Computed values

Bi-doped β-Ga2O3 (C2/m, 4.17% of Ga sites substituted, 1.6×10²¹ cm⁻³), r2SCAN cell dimensions of the dopant-free crystal, periodic neutral dopants on 6-coordinate sites with O ligands, local point group m, spin-orbit effects excluded; HSE06 on r2SCAN geometries (remark: not checked against measurements); CB group velocity divided by that of the pristine host, corrected for supercell folding and taken at the level one electron per impurity atom would reach: 0.95; Bloch character of the unfolded conduction band at the filling level for one electron per dopant atom: 86 %; Bi-projected weight of the conduction band at the E_F expected for one electron per dopant: 2.4 %; replaced-atom character of the undoped conduction band at the energy corresponding to a filling of one electron per dopant: 2.1 %
AlP (F-43m) with C on 3.12% of the P sites (7.6×10²⁰ cm⁻³), periodic array of neutral dopants, at the undoped r2SCAN lattice, no spin-orbit coupling; HSE06 on r2SCAN geometries (remark: not checked against measurements); Fermi velocity relative to that of the undoped band, corrected for supercell zone folding: 0.99; spectral weight retained by the unfolded band at E_F: 97 %; C character of the band at the Fermi surface: 1.8 %; pre-doping band weight on the replaced atom at E_F: 2.6 %
Be-substituted GaAlAs2 (P-4m2, 12.5% of the Ga sublattice, dopant concentration 1.4×10²¹ cm⁻³), chemically ordered alloy, periodic neutral impurities, r2SCAN lattice of the undoped host, spin-orbit coupling neglected; TASK on r2SCAN geometries (remark: not checked against measurements); Fermi velocity relative to that of the undoped band, corrected for supercell zone folding: 0.98; spectral weight retained by the unfolded band at E_F: 97 %; Be character of the band at the Fermi surface: 1.5 %; pre-doping band weight on the replaced atom at E_F: 1.8 %
wurtzite CdS (P6₃mc) with an Al-for-Cd substitution of 6.25%, 1.2×10²¹ per cm³, non-SOC calculation, ordered array of charge-neutral dopants, undoped r2SCAN+rVV10 cell parameters; TASK on r2SCAN geometries (remark: not checked against measurements); Fermi velocity relative to that of the undoped band, corrected for supercell zone folding: 0.98; spectral weight retained by the unfolded band at E_F: 93 %; Al character of the band at the Fermi surface: 2.1 %; pre-doping band weight on the replaced atom at E_F: 3.2 %
MgZnO2 (Pmc21) with 6.25% of the Mg sites occupied by Sb (1.3×10²¹ cm⁻³), ordered (non-random) alloy, ordered array of neutral dopants, undoped-host r2SCAN cell, site point group Cs, SOC off; TASK on r2SCAN geometries (remark: not checked against measurements; another form is close in energy, and other methods may prefer it; the mass is rough, as the band is strongly mixed); Fermi velocity relative to that of the undoped band, corrected for supercell zone folding: 0.58
diamond (Fd-3m) with Ge on 3.12% of the C sites (5.5×10²¹ cm⁻³), periodic array of neutral dopants, at the undoped r2SCAN lattice, no spin-orbit coupling; HSE06 on r2SCAN geometries (remark: not checked against measurements); CB group velocity divided by that of the pristine host, corrected for supercell folding and taken at the level one electron per impurity atom would reach: 0.97; Bloch character of the unfolded conduction band at the filling level for one electron per dopant atom: 90 %; Ge-projected weight of the conduction band at the E_F expected for one electron per dopant: 7.7 %; replaced-atom character of the undoped conduction band at the energy corresponding to a filling of one electron per dopant: 3.1 %
Ge-substituted anatase TiO2 (I41/amd) ([Ge] = 9.1×10²⁰ cm⁻³, 3.12% of Ti sites), periodically doped with neutral impurities, r2SCAN cell parameters from before doping, excluding SOC; LAK on r2SCAN geometries (remark: not checked against measurements); CB group velocity divided by that of the pristine host, corrected for supercell folding and taken at the level one electron per impurity atom would reach: 0.97; Bloch character of the unfolded conduction band at the filling level for one electron per dopant atom: 92 %; Ge-projected weight of the conduction band at the E_F expected for one electron per dopant: 0.0 %; replaced-atom character of the undoped conduction band at the energy corresponding to a filling of one electron per dopant: 3.0 %
hexagonal SiC (4H, P6₃mc) with 1.3×10²¹ Pb atoms/cm³ occupying 2.78% of the Si positions, neutral dopant in a periodic supercell, hexagonal site with 4 C neighbors, undoped r2SCAN lattice parameters, 3m site symmetry, without SOC; LAK on r2SCAN geometries (remark: not checked against measurements; another form is close in energy, and other methods may prefer it); CB group velocity divided by that of the pristine host, corrected for supercell folding and taken at the level one electron per impurity atom would reach: 0.99; Bloch character of the unfolded conduction band at the filling level for one electron per dopant atom: 92 %; Pb-projected weight of the conduction band at the E_F expected for one electron per dopant: 1.9 %; replaced-atom character of the undoped conduction band at the energy corresponding to a filling of one electron per dopant: 1.9 %
bromine-doped CdTe (F-43m) with a dopant concentration of 9.0×10²⁰ atoms/cm³ (6.25% of the tellurium replaced), non-SOC calculation, ordered array of charge-neutral dopants, undoped r2SCAN+rVV10 cell parameters; LAK on r2SCAN geometries (remark: not checked against measurements); Fermi velocity relative to that of the undoped band, corrected for supercell zone folding: 0.98; spectral weight retained by the unfolded band at E_F: 73 %; Br character of the band at the Fermi surface: 3.9 %; pre-doping band weight on the replaced atom at E_F: 2.8 %
InGaZnO4 (R3m) with Re on 11.1% of the Ga sites (1.4×10²¹ cm⁻³), crystal with Ga and Zn in separate layers, periodic array of neutral dopants, at the undoped r2SCAN lattice, site symmetry m, no spin-orbit coupling; HSE06 on r2SCAN geometries (remark: not checked against measurements; another form is close in energy, and other methods may prefer it); CB group velocity divided by that of the pristine host, corrected for supercell folding and taken at the level one electron per impurity atom would reach: 0.96; Bloch character of the unfolded conduction band at the filling level for one electron per dopant atom: 94 %; Re-projected weight of the conduction band at the E_F expected for one electron per dopant: 3.2 %; replaced-atom character of the undoped conduction band at the energy corresponding to a filling of one electron per dopant: 1.8 %
Zn2SnO4 (P4122) with Zr on 6.25% of the Zn sites (1.5×10²¹ cm⁻³), periodic array of neutral dopants, site beside 6 O, at the undoped r2SCAN lattice, site symmetry 2, no spin-orbit coupling; LAK on r2SCAN geometries (remark: not checked against measurements; another form is close in energy, and other methods may prefer it); Fermi velocity relative to that of the undoped band, corrected for supercell zone folding: 0.88; spectral weight retained by the unfolded band at E_F: 89 %; Zr character of the band at the Fermi surface: 5.6 %; pre-doping band weight on the replaced atom at E_F: 0.9 %
InP (F-43m) with Tl on 3.12% of the In sites (6.1×10²⁰ cm⁻³), periodic array of neutral dopants, at the undoped r2SCAN+rVV10 lattice, no spin-orbit coupling; r2SCAN meta-GGA (remark: not checked against measurements); CB group velocity divided by that of the pristine host, corrected for supercell folding and taken at the level one electron per impurity atom would reach: 0.97; Bloch character of the unfolded conduction band at the filling level for one electron per dopant atom: 97 %; Tl-projected weight of the conduction band at the E_F expected for one electron per dopant: 5.3 %; replaced-atom character of the undoped conduction band at the energy corresponding to a filling of one electron per dopant: 1.9 %